brannerite-type CdV2O6 (space group C2/m) by r2SCAN+SOC => valence spin splitting 0.00 meV, valence spin splitting coefficient α 0.00 eV Å, conduction spin splitting 0.00 meV, conduction spin splitting coefficient α 0.00 eV Å
NaInSiF₆ (space group P312) by r2SCAN+SOC => valence spin splitting 2 meV, conduction spin splitting 0.00 meV
Ca4HgBr8 (space group C2/m) by r2SCAN+SOC => valence spin splitting 0.00 meV, valence spin splitting coefficient α 0.00 eV Å, conduction spin splitting 0.00 meV, conduction spin splitting coefficient α 0.00 eV Å
Rb₃LaSb₂O₈ (space group P3̄m1) by r2SCAN+SOC => valence spin splitting 0.00 meV, valence spin splitting coefficient α 0.00 eV Å, conduction spin splitting 0.00 meV, conduction spin splitting coefficient α 0.00 eV Å
C12H10ClNO2Ru (space group P-1) by r2SCAN+SOC => valence spin splitting 0.00 meV, valence spin splitting coefficient α 0.00 eV Å, conduction spin splitting 0.00 meV, conduction spin splitting coefficient α 0.00 eV Å
(HBr)2(HI) (space group Cmc21) by r2SCAN+SOC => valence spin splitting 12 meV, valence spin splitting coefficient α 0.25 eV Å, conduction spin splitting 13 meV, conduction spin splitting coefficient α 0.41 eV Å
Lu3TaO7 (space group Cmcm) by r2SCAN+SOC => valence spin splitting 0.00 meV, valence spin splitting coefficient α 0.00 eV Å, conduction spin splitting 0.00 meV, conduction spin splitting coefficient α 0.00 eV Å
AcReO₄F₂ (space group P1) by r2SCAN+SOC => valence spin splitting 150 meV, conduction spin splitting 44 meV, conduction spin splitting coefficient α 0.23 eV Å
Cd3TeSe2 (space group Fdd2) by r2SCAN+SOC => valence spin splitting 0.00 meV, conduction spin splitting 0.00 meV
C₅H₇N₃O₃ (space group P2₁/c) by r2SCAN+SOC => valence spin splitting 0.00 meV, valence spin splitting coefficient α 0.00 eV Å, conduction spin splitting 0.00 meV, conduction spin splitting coefficient α 0.00 eV Å
NaYTeSe (space group R3m) by r2SCAN+SOC => valence spin splitting 0.00 meV, conduction spin splitting 0.00 meV
K₃La₃PtO₈ (space group R3̄m) by r2SCAN+SOC => valence spin splitting 0.00 meV, valence spin splitting coefficient α 0.00 eV Å, conduction spin splitting 0.00 meV, conduction spin splitting coefficient α 0.00 eV Å
Na₃AgBr₄ (space group Pm3̄m) by r2SCAN+SOC => valence spin splitting 0.00 meV, valence spin splitting coefficient α 0.00 eV Å, conduction spin splitting 0.00 meV, conduction spin splitting coefficient α 0.00 eV Å
CaZrTeO₆ (space group P3̄1c) by r2SCAN+SOC => valence spin splitting 0.00 meV, valence spin splitting coefficient α 0.00 eV Å, conduction spin splitting 0.00 meV, conduction spin splitting coefficient α 0.00 eV Å
GeSb₄S₇ (space group P2₁/m) by r2SCAN+SOC => valence spin splitting 0.00 meV, valence spin splitting coefficient α 0.00 eV Å, conduction spin splitting 0.00 meV, conduction spin splitting coefficient α 0.00 eV Å
C₈H₇N₉O₈ (space group P1̄) by r2SCAN+SOC => valence spin splitting 0.00 meV, valence spin splitting coefficient α 0.00 eV Å, conduction spin splitting 0.00 meV, conduction spin splitting coefficient α 0.00 eV Å